Calculated properties

[r²SCAN] Nb3B4 (space group Immm), (017) surface: work function = 4.05 eV [lab value: Nb3B4 (Immm): work function 3.89 eV (298 K)]
[r2SCAN+rVV10] Ca3Au2Bi2 intermetallic (space group Cmmm), (0 6 1)-oriented surface: work function = 3.58 eV